Crystal  Space group  Theory  Total magnetic moment per atom [μB per atom]
BeIn2O4  #139  HSE06  0.00